{"formula": "C_Si + F near the 4H-SiC/SiO2 interface (polar faces)", "case": "3.2 Å from the SiO2/4H-SiC(0001) Si-face interface (interface 1), on the 4H-SiC side", "xc": "DFT (r2SCAN)", "remark": "one site in one model; its depth differs with its charge; the same calculation in HSE06 missed its lab check", "+1/0 trap level above the valence band edge of 4H-SiC [eV]": 1.37, "0/-1 trap level above the valence band edge of 4H-SiC [eV]": 2.23}
{"formula": "interstitial C near the interface of Al2O3 on 4H-SiC(0001)", "case": "3.6 Å into the 4H-SiC from interface 2, the C face, (000-1), of 4H-SiC against Al2O3, bonded to 1 C + 3 Si at charge +2, bonded to 1 C + 3 Si at charge -2", "xc": "hybrid DFT (HSE06)", "remark": "one site in one model; a metastable level; includes a wider rearrangement of the stack; not converged with the cell's size; this method missed its lab check", "+2/+1 trap level above the valence band edge of 4H-SiC [eV]": 1.27, "energy of the 4H-SiC CBM above the +2/+1 transition level [eV]": 1.86, "E(+2/+1) − EV, with EV of amorphous Al2O3 [eV]": 3.79, "CTL (+2/+1) depth below the a-Al2O3 CBM [eV]": 1.64, "+1/0 trap level above the valence band edge of 4H-SiC [eV]": 0.87, "energy of the 4H-SiC CBM above the +1/0 transition level [eV]": 2.27}